Simulation summary

ωB97M-V/SMD//B3LYP-D4 with no outer waters predicts that aqueous-phase [HfCl$_{5}$(H$_{2}$O)]− (octahedral structure, 2S + 1 = 1) has a min. Hf-Cl Wiberg bond order (WBO) of 0.74, a largest WBI among the Hf–Cl bonds of 0.88 and a Wiberg bond index for Hf–O(aqua) of 0.35.